Simulation summary

Task: estimate the TM result for ordered In0.5Al0.5Te [Cm, monoclinic].
Answer: conduction-band effective mass 0.31 mₑ

Task: estimate the PBEsol+D3 result for Ga2S3 [I4_1md, tetragonal].
Answer: conduction-band effective mass 0.30 mₑ

Task: estimate the WC result for In4SiO8 [C2/m, monoclinic] (at 4 GPa).
Answer: conduction-band effective mass 0.20 mₑ

In the lab, unstrained SnO2 (P42/mnm) shows an electron mass of 0.3 m_e (density-of-states).
Task: estimate the SCAN result for alpha-PbO2-type SnO2 (-3% biaxial strain in the (100) plane).
Answer: conduction-band effective mass 0.21 mₑ

Q: What does TASK give for NaSrCoH6 [F-43m, cubic]?
A: The conduction-band effective mass is 0.75 mₑ.

Task: estimate the LDA result for BeAg2SiTe3S [P1, triclinic].
Answer: conduction-band effective mass 0.29 mₑ

Q: What does BLYP+D3 give for Sr2CaNP [Imma, orthorhombic] (on the lattice of Sr2CaNAs)?
A: The conduction-band effective mass is 0.20 mₑ.

Q: What does MS1 give for ScB3N4 [Amm2, orthorhombic]?
A: The conduction-band effective mass is 0.83 mₑ.